crystal & space group & case & theory & remark & result \\
\hline
La₂ScTiO₆ (010) & P2₁/c & 8.5 Å film & DFT-PBEsol & - & density of states within about 0.2 eV of the Fermi energy 0.194 states/eV per atom; degree of spin polarisation around EF 72.11 %; largest atomic spin magnetic moment 0.523 Bohr magnetons \\
NiSn₂ (010) & Pnma & 8.0 Å film & hybrid DFT (HSE06) & - & density of states within about 0.2 eV of the Fermi energy 0.423 states/eV per atom \\
Ni₃In₄ & C2/m & - & DFT (r2SCAN) & - & density of states within about 0.2 eV of the Fermi energy 0.526 states/eV per atom \\
TiCuSb (001) & I4/mmm & 6.7 Å film & vdW-DF2 & - & density of states within about 0.2 eV of the Fermi energy 1.019 states/eV per atom \\
La₂Fe₂Al₂C (010) & C2/m & 4.2 Å film & HISS+SOC & - & density of states within about 0.2 eV of the Fermi energy 0.452 states/eV per atom \\
Pt2GeSi2 & P21/m & (010) surface, 7.2 Å film & DFT (r2SCAN) & - & density of states within about 0.2 eV of the Fermi energy 0.512 states/eV per atom \\
HfNb₂Sn (010) & P2₁/m & 3.6 Å film & HSE12s & - & density of states within about 0.2 eV of the Fermi energy 0.850 states/eV per atom \\
Hf₅PtZn₄ (101) & P4/mmm & 6.5 Å film & hybrid DFT (HSE06) & - & density of states within about 0.2 eV of the Fermi energy 0.505 states/eV per atom \\
CaCo₄In₆ (100) & I4̄2m & 9.9 Å film & DFT-PBEsol & - & density of states within about 0.2 eV of the Fermi energy 1.016 states/eV per atom; degree of spin polarisation around EF -36.00 %; largest atomic spin magnetic moment 1.514 Bohr magnetons \\
V2Mn3Al & P4/mmm & - & WC & doubtful & density of states within about 0.2 eV of the Fermi energy 0.754 states/eV per atom; degree of spin polarisation around EF -24.62 %; largest atomic spin magnetic moment 2.009 Bohr magnetons \\
Sr₃Al₂Si₂ (010) & Immm & 11.9 Å film & DFT (r2SCAN) & - & density of states within about 0.2 eV of the Fermi energy 0.397 states/eV per atom \\
Sc₃PdO (100) & I4/mcm & 12.1 Å film & DFT (r2SCAN) & - & density of states within about 0.2 eV of the Fermi energy 0.786 states/eV per atom \\